Calculated properties

LAK on r2SCAN geometries predicts that an O atom (bonded to 1 In, 1 Ga and 1 Zn; 3.62 Å from the defect) at an O vacancy holding two H (charge 0; as two H on metals; the missing O was bonded to 3 Zn; nearest metals Zn at 1.6 Å, Zn at 2.1 Å, Zn at 2.3 Å, Zn at 3.1 Å and In at 3.7 Å) in InGaZnO4 quenched into the amorphous state at 270 K ps⁻¹ (remark: such values missed their lab check; a learned potential made the glass) has a ¹⁷O quadrupole coupling C_Q (eQV_zz/h) of 3.40 MHz.